Co2Ni2GeSi3 (No. 42), (110) surface, 11.0 Å thick | HSE06 | net magnetic moment μ: 0.26 μB/atom
NiCu (No. 12), (001) surface, 15.4 Å thick | PBEsol (remark: doubtful) | net magnetic moment μ: 0.01 μB/atom
Fe3PtB4 (No. 44) | PBEsol | net magnetic moment μ: 0.43 μB/atom
Sr4Mn3ReSi4 (No. 121) | r²SCAN+rVV10 | net magnetic moment μ: 0.84 μB/atom
MoRhCo2 (No. 156), (11-20) surface, 5.3 Å thick | PBEsol | net magnetic moment μ: 0.82 μB/atom
MnFe (No. 187), (11-20) surface, 6.1 Å thick | PBEsol (remark: doubtful) | net magnetic moment μ: 0.82 μB/atom
Hf4O, (010) film, about 14 Å thick, with Ti for the outermost Hf | PBEsol (remark: doubtful) | net magnetic moment μ: 0.21 μB/atom
o-LuFeO3 | r²SCAN | net magnetic moment μ: 1.00 μB/atom [measured: saturation moment per atom = 0.0108 μB (orthoferrite, in a saturating field, weak ferromagnetic moment of canted antiferromagnet)]
Zr2VN2 (No. 12), (001) surface, 11.0 Å thick | r²SCAN+SOC | net magnetic moment μ: 0.29 μB/atom
TiAu3Zn3 (No. 148) | LDA | net magnetic moment μ: 0.00 μB/atom
MnCr2TeO8 (No. 65), (100) surface, 9.5 Å thick | HLE17 (remark: not the ground state; doubtful: the run may have ended in a false, metastable or unconverged electronic or spin state) | net magnetic moment μ: 0.53 μB/atom
IrPt7Ni2 (Cm) | r²SCAN | net magnetic moment μ: 0.29 μB/atom
GdLuO3 (Pnma), (001) surface, 11.2 Å film | HSE06 | net magnetic moment μ: 1.40 μB/atom
Ba3MnN3 (No. 176), (0001) surface, 10.9 Å thick | r²SCAN+rVV10 | net magnetic moment μ: 0.14 μB/atom
MnRu3Ga2 (P2/m) | r²SCAN | net magnetic moment μ: 0.42 μB/atom
Mn2B (No. 70), (010) surface, 5.3 Å thick | r²SCAN (remark: doubtful) | net magnetic moment μ: 1.01 μB/atom
Hf2Co6B (Fm-3m), (111) surface, 17.2 Å film | N12 | net magnetic moment μ: 0.33 μB/atom
Cd4La3GdPd8 (No. 166) | PBEsol | net magnetic moment μ: 0.45 μB/atom
AuCrTe2 (No. 166), (11-20) surface, 9.9 Å thick | PBEsol | net magnetic moment μ: 0.76 μB/atom
Rh4Ni3Ge (I4/mmm), (100) surface, 7.6 Å film | HSE03 | net magnetic moment μ: 0.68 μB/atom
Ni3Pt5Pd6Al2 (No. 5) | HSEsol (remark: doubtful) | net magnetic moment μ: 0.31 μB/atom
MnTe2 (No. 164) | r²SCAN+rVV10 | net magnetic moment μ: 1.04 μB/atom
GdNiAl (P-62m), (10-10) surface, 11.8 Å film | PBEsol | net magnetic moment μ: 2.42 μB/atom
Ti4Co3Pd (No. 166), (11-20) surface, 4.2 Å thick | r²SCAN (remark: doubtful) | net magnetic moment μ: 0.09 μB/atom
VRuCoGa (No. 99), (110) surface, 4.2 Å thick | PBEsol | net magnetic moment μ: 0.00 μB/atom
CaCdFe2Ge4O12 (C2) | r²SCAN | net magnetic moment μ: 0.40 μB/atom
Ba3SrIr2O9 (No. 164) | HSE06 | net magnetic moment μ: 0.27 μB/atom
FeNi2 (P-62m), (10-10) surface, 17.6 Å film | HSE06 (remark: doubtful: the cells may be in different spin or electronic states, so their differences needn't come from the stated change) | net magnetic moment μ: 1.53 μB/atom
MnFe2Al3, (101) film, about 8 Å thick ({310} on the underlying cubic axes), with Cd for the outermost Al | HSE06 | net magnetic moment μ: 1.24 μB/atom
double perovskite Sr2FeMoO6 (No. 87), (100) surface, 11.0 Å thick | r²SCAN (remark: doubtful) | net magnetic moment μ: 0.40 μB/atom
MnCoO4 (C2/m) | r²SCAN | net magnetic moment μ: 0.67 μB/atom
Mn2Fe2PdPt5Ni6 (No. 42) | SOGGA11 | net magnetic moment μ: 1.15 μB/atom